Simulation summary

compound & symmetry & case & method & remark & result \\
\hline
Ba$_{3}$P (barium phosphide) & P$\bar{3}$1m, no. 162 & La-for-Ba substitution (LaBa), 1 in 18 & BLYP & doubtful: it includes the strain energy of another functional's geometry & substitution energy E$_{sub}$ 0.1 eV \\
beta-Sn3N4 & P63/m & (0001) surface, 5.2 Å film & PBE & - & WF 5.5 eV \\